Calculated properties

Compound, Symmetry, Case, Method, Remark, Result
monoclinic HgAu2SiS2Se2, No. 5, same cell size and shape as Ag2HgSiS2Se2, rev-vdW-DF2, -, calculated electronic band gap 1.03 eV
tetragonal InRuSc2, No. 123, -, PET-MAD-S 1.6 (machine-learned potential), -, formation energy -0.67 eV/atom
tetragonal Al3CuAg, No. 107, -, MACE-MPA-0 (machine-learned potential), -, single-crystal elastic constant C44 6.45 GPa; Poisson's ratio (Voigt–Reuss–Hill average) 0.415
monoclinic ordered Rb2PdAs1.5P0.5, No. 6, -, DFT-r2SCAN, -, highest phonon frequency at q = 0 for the cell used in the calculation 390.4 cm^-1; formation energy referenced to the Cmcm phases of Rb2PdP2 and Rb2PdAs2 2.707 meV atom⁻¹
trigonal ordered Zr0.5Ti0.5SnC2, No. 156, -, HSE12s, -, calculated electronic band gap 1.78 eV
Heusler TiMnCo2, -, -, PET-OMat-S (machine-learned potential), without LO-TO splitting, maximum zone-center phonon frequency (no LO-TO splitting) 253 cm^-1
Zn5S4Te, R3m, at 1.5 GPa, M06, -, calculated electronic band gap 1.71 eV
monoclinic ZnSn2PbS4, No. 8, "(100) biaxial strain, ε = -1.5%", DFT-PBEsol, doubtful, one-third of the trace of the high-frequency dielectric tensor 13.02; static refractive index n(0) averaged over directions 3.609
rhombohedral ordered In0.25Ga0.75P0.75Sb0.25, No. 160, -, MACE-MPA-0 (machine-learned potential), without LO-TO splitting, maximum zone-center phonon frequency (no LO-TO splitting) 350 cm^-1
orthorhombic ThTeF2, No. 59, under uniaxial strain of -1.6% in the [001] direction, DFT-HSE06, -, calculated electronic band gap 2.15 eV
Cu9Sn2Rh, Immm, -, DFT-HSE06, -, calculated electronic band gap 0.00 eV
cubic SnIrSc, No. 216, -, PET-OMAD-S (machine-learned potential), -, K_0 121 GPa